Computed values

transition-state theory on r2SCAN+rVV10 (no better than guessing on published processes) run on Si(100)-(2×1), with one H on each dimer atom versus amorphous SiO2 with 4.1 OH per nm², initial uptake of Si2H6 with no inhibitor, precursor at 10 Pa (remark: this method missed its lab check on sticking probabilities; first steps on ideal surfaces, not a film's selectivity; one patch of a glass that a learned potential made; the slab has a lower form; this approach missed its lab check on selectivity) finished: log10 uptake rate ratio (H-terminated Si/SiO2) at 400 °C = -5.2, log10 uptake rate ratio (H-terminated Si/SiO2) at 500 °C = -4.3, log10 uptake rate ratio (H-terminated Si/SiO2) at 600 °C = -3.6